Calculated properties

With r2SCAN+rVV10//rev-vdW-DF2, we obtain for the NO(ads) layer on Mo2N(001) (β phase, Mo/N-term.) (surface cell area 1.08 nm²) (remark: not checked against measurements; the surface itself rearranges; lies above a mixture of thinner and denser layers in rev-vdW-DF2) an integral adsorption energy per adsorbate at 13.0 nm⁻² (negative if bound) of -2.45 eV.

Calculations on an adlayer of cod on Al/Ir-terminated IrAl(110) (1.02 nm² cell, cod: 1,5-cyclooctadiene) with rev-vdW-DF2 (remark: not checked against measurements) yield an integral adsorption energy per adsorbate at 1.0 nm⁻² (negative if bound) of -1.85 eV, an integral adsorption energy per adsorbate at 2.0 nm⁻² (negative if bound) of -1.51 eV and an integral adsorption energy per adsorbate at 2.9 nm⁻² (negative if bound) of -1.34 eV.